First-principles data

Crystal	Space group	Functional	Result
Fe5Rh2Pd3	C2/m	DFT (r2SCAN)	formation energy per atom -0.14 eV atom⁻¹
CrVO4-type InPO4	Cmcm	HSE06 with spin-orbit coupling where it matters, over all directions	effective mass of electrons 0.40 m0